Computed values

Q: What does PET-OMAD-S+D3(BJ) (machine-learned potential) give for In2Al2P3As (Amm2)?
A: The volume per atom is 22.7 Å^3/atom.

Q: What does DFT-PBEsol give for VSi3C4 (P3m1)?
A: The volume per atom is 10.6 Å^3/atom.